## Sc3RuC4 (space group Immm)
MACE-MPA-0 (machine-learned potential) results
E_form: -0.55 eV/atom

## WMo3ZrHf (space group #160)
GGA-PBE results
E_form: -0.15 eV/atom

## Cd4S2SeTe (space group #8)
r²SCAN results
E_form: -0.70 eV/atom

## AlNiReLu (space group #216)
vdW-DF results
remark: doubtful: it includes the strain energy of another functional's geometry
E_form: -0.05 eV/atom